First-principles data

| Compound | Symmetry | System | Functional | Remark | Isotropic ⁸⁹Y hyperfine coupling a [MHz] | Axial ⁸⁹Y hyperfine coupling b (A∥ = a + 2b) [MHz] |
|---|---|---|---|---|---|---|
| cubic Y2O3 | Ia-3 | Zn on Y's site, charge +1, spin 1, on the Y site with 6 O at a mean 2.28 Å, about C2 symmetry, nucleus: Y with 6 O at 2.23 to 2.36 Å, 2.36 Å from the atom with the most spin, mean of 2 alike | r²SCAN on HSE06 geometries | a lower, rearranged state exists; the isotropic part lacks core polarization | 2.55 | 0.16 |